Calculated properties

1. a-InGaZnO$_4$, In atom (bonded to 5 O; 2.94 Å from the defect) at interstitial H (charge +1; as a hydroxyl; nearest metals Zn at 2.2 Å, Zn at 2.4 Å, Zn at 2.7 Å, In at 2.7 Å and In at 2.9 Å): HSE06 on r2SCAN geometries (remark: such values missed their lab check, which had only other elements; a learned potential made the glass; the sign means little, as η is near 1) indium-115 quadrupolar coupling C_Q 232 MHz